Calculated properties

At the BEEF-vdW level, Pd5Ni in P4/mmm, no. 123 shows a D(E) averaged from about 0.2 eV below to about 0.2 eV above EF of 1.547 states/eV per atom, a near-EF spin polarization of -47.45 % and a maximum local spin moment of 0.912 Bohr magnetons. According to r²SCAN, the (010) face of WSi2C3 in Imm2, no. 44 (19.1 Å thin film) has a D(E) averaged from about 0.2 eV below to about 0.2 eV above EF of 0.272 states/eV per atom. According to HSEsol, a (001) surface slab of LaRuSn (approximately 10 Å thick, indexed in the ordered unit cell, with Ce on the outermost La sites) has a D(E) averaged from about 0.2 eV below to about 0.2 eV above EF of 0.447 states/eV per atom. According to r²SCAN, the (110) face of BaZn2 in Imma, no. 74 (6.3 Å thin film) has a D(E) averaged from about 0.2 eV below to about 0.2 eV above EF of 0.803 states/eV per atom. At the BEEF-vdW level, CrIrAl2 in Fm-3m, no. 225 shows a D(E) averaged from about 0.2 eV below to about 0.2 eV above EF of 0.610 states/eV per atom, an avg. Fermi velocity vF of 2.414 10⁵ m/s, a near-EF spin polarization of -74.59 % and a maximum local spin moment of 2.632 Bohr magnetons. At the HISS level, the (100) surface of La4HfAs5 in I4 (4.7 Å film) shows a D(E) averaged from about 0.2 eV below to about 0.2 eV above EF of 0.498 states/eV per atom. At the HSE06 level, the (010) face of Fe2Pt3Al in Cmmm, no. 65 (11.7 Å thin film) shows a D(E) averaged from about 0.2 eV below to about 0.2 eV above EF of 0.255 states/eV per atom, a near-EF spin polarization of -25.03 % and a maximum local spin moment of 3.503 Bohr magnetons. According to PBEsol, the (111) face of MoZn3 in Pm-3m, no. 221 (8.8 Å thin film) has a D(E) averaged from about 0.2 eV below to about 0.2 eV above EF of 0.639 states/eV per atom. According to PBEsol, a (110) surface slab of V2Ga (~11 Å thick) has a D(E) averaged from about 0.2 eV below to about 0.2 eV above EF of 1.018 states/eV per atom, a near-EF spin polarization of -11.59 % and a maximum local spin moment of 0.967 Bohr magnetons. At the HSE06 level, Ba3Au in R-3m, no. 166 shows a D(E) averaged from about 0.2 eV below to about 0.2 eV above EF of 0.910 states/eV per atom and an avg. Fermi velocity vF of 3.170 10⁵ m/s. At the r²SCAN level, the (11-20) face of Ge3Si6C in R3m, no. 160 (5.6 Å thin film) (remark: doubtful: the cells may differ in a second way, such as a distortion that only some of them made, so their differences needn't come from the stated change) shows a D(E) averaged from about 0.2 eV below to about 0.2 eV above EF of 0.243 states/eV per atom. At the r2SCAN+SOC level, the (100) face of LaRhSi2 in P21/m, no. 11 (8.8 Å thin film) shows a D(E) averaged from about 0.2 eV below to about 0.2 eV above EF of 0.437 states/eV per atom. According to r2SCAN+D3(BJ)+SOC, the (100) face of Nb2Ir2In in P4/mbm, no. 127 (3.8 Å thin film) has a D(E) averaged from about 0.2 eV below to about 0.2 eV above EF of 0.964 states/eV per atom. According to HSE06, the (110) face of Ca3Mg4La in P4/mmm, no. 123 (11.1 Å thin film) has a D(E) averaged from about 0.2 eV below to about 0.2 eV above EF of 0.781 states/eV per atom. According to HSE06, the (001) face of Y4CuIn in P21/m, no. 11 (8.4 Å thin film) has a D(E) averaged from about 0.2 eV below to about 0.2 eV above EF of 0.539 states/eV per atom. According to HSE06, a (010) surface slab of FeCo5 (~10 Å thick) has a D(E) averaged from about 0.2 eV below to about 0.2 eV above EF of 0.339 states/eV per atom, a near-EF spin polarization of -59.13 % and a maximum local spin moment of 3.212 Bohr magnetons. At the r²SCAN level, the (110) face of V3Cr in P4/mmm, no. 123 (4.1 Å thin film) shows a D(E) averaged from about 0.2 eV below to about 0.2 eV above EF of 1.581 states/eV per atom. According to PBEsol, the (010) face of TaAu5 in Amm2, no. 38 (5.6 Å thin film) (remark: doubtful: the cells may differ in a second way, such as a distortion that only some of them made, so their differences needn't come from the stated change) has a D(E) averaged from about 0.2 eV below to about 0.2 eV above EF of 0.494 states/eV per atom. At the vdW-DF-cx level, a 2D sheet of Hf2ZrTaSe8 in Pm, no. 6 (N = 2 layers) shows a D(E) averaged from about 0.2 eV below to about 0.2 eV above EF of 0.316 states/eV per atom. According to r²SCAN, the (100) face of Y4ScS4 in I4/m, no. 87 (8.4 Å thin film) has a D(E) averaged from about 0.2 eV below to about 0.2 eV above EF of 0.554 states/eV per atom. At the r2SCAN+rVV10 level, the (001) face of Ti5MnPt6 in Immm, no. 71 (11.8 Å thin film) (remark: doubtful) shows a D(E) averaged from about 0.2 eV below to about 0.2 eV above EF of 0.812 states/eV per atom, a near-EF spin polarization of -3.69 % and a maximum local spin moment of 4.042 Bohr magnetons. At the r²SCAN level, a (110) surface slab of Ca5Zn4Ge (ca. 10 Å thick, in the ordered crystal's own setting) shows a D(E) averaged from about 0.2 eV below to about 0.2 eV above EF of 0.675 states/eV per atom. According to LDA, the (100) surface of YRhBi2 in P4/nmm (9.0 Å film) has a D(E) averaged from about 0.2 eV below to about 0.2 eV above EF of 0.488 states/eV per atom. According to HSE06, the (0001) face of Ru4Rh in P-3m1, no. 164 (21.3 Å thin film) has a D(E) averaged from about 0.2 eV below to about 0.2 eV above EF of 0.835 states/eV per atom.